Computed values

We ran r²SCAN-L on FeBe<sub>3</sub> (P4/mmm, No. 123) (uniaxial [110] strain of -1.6%) (remark: not the ground state; doubtful: it relaxed to a cell whose proportions differ from the given one's by over 8%) and found that its atomic volume is 8.4 A^3/atom.
When ordered ZnS<sub>0.5</sub>Se<sub>0.5</sub> (P3m1, No. 156) is calculated with r²SCAN, the atomic volume is 21.1 A^3/atom.
We ran PBEsol+D3(BJ) on AsOF (R-3m, No. 166) and found that its atomic volume is 12.1 A^3/atom.
When BeZn2Te3 (P3m1) (at 1.5 GPa) is calculated with TM, the atomic volume is 25.2 A^3/atom.